We ran r²SCAN+rVV10 on amorphous Ge22S65Se13 (remark: a learned potential made the glass; its conductivities tend to be high) and found that its Cahill-Pohl minimum thermal conductivity at room temperature is 0.29 W m⁻¹ K⁻¹, its high-T Cahill-Watson-Pohl minimum thermal conductivity is 0.29 W m⁻¹ K⁻¹, its speed of sound (longitudinal) is 2.34 km/s and its transverse sound velocity v_t is 1.27 km/s.
When a-Si₀.₇₁Al₀.₂₉O₀.₉₂₈N₀.₆₁₈ is calculated with r²SCAN+rVV10 (remark: a learned potential made the glass), the mass per unit volume is 2.803 g/cm3, the Young's modulus (Y) is 153.611 GPa, the average coordination number of the cations is 4.068, the average bond distance is 1.729 Å and the E_form is -2.166 eV atom⁻¹.